{"formula": "Sc2Co9Ga", "sg": "P4/mmm", "xc": "PBEsol+DMFT", "largest lasting moment of a d shell in the paramagnet [μB]": 0.972, "largest instantaneous moment of a d shell [μB]": 1.631, "mass enhancement of the quasiparticles": 2.168}
{"formula": "Ti3Rh6Fe2Ni", "sg": "C2/m", "xc": "PBEsol+DMFT", "largest lasting moment of a d shell in the paramagnet [μB]": 2.089, "largest instantaneous moment of a d shell [μB]": 2.500}